First-principles data

At the r²SCAN on HSE06 geometries level, a complex of a substitutional fluorine impurity at the oxygen site and a substitutional scandium impurity at the hafnium site in m-hafnium(IV) oxide (charge -1, spin 1/2, on the O site with 3 Hf at a mean 2.08 Å, about C1 symmetry, nucleus: Hf with 6 O at 2.07 to 2.28 Å and 1 F at 2.19 Å, with the most spin) (remark: hardly checked against measurements for such a metal; the orbital term is left out, and may be large; the isotropic part lacks core polarization) shows a ¹⁷⁷Hf isotropic hyperfine parameter a_iso of -16.0 MHz and a ¹⁷⁷Hf anisotropic hyperfine parameter b (A∥ = a + 2b) of 5.33 MHz.
At the r²SCAN on HSE06 geometries level, a complex of a substitutional silicon impurity at the hafnium site and a missing oxygen atom in ordered Hf0.5Zr0.5O2 (#7) (polar orthorhombic phase, Hf and Zr in alternate (001) planes, charge +1, spin 1/2, on the O site with 2 Hf and 2 Zr at a mean 2.19 Å, about C1 symmetry, nucleus: Hf with 6 O at 2.02 to 2.28 Å, with the most spin) (remark: hardly checked against measurements for such a metal; this charge is never the stable one; the isotropic part lacks core polarization) shows a ¹⁷⁷Hf isotropic hyperfine parameter a_iso of 131 MHz and a ¹⁷⁷Hf anisotropic hyperfine parameter b (A∥ = a + 2b) of 9.94 MHz.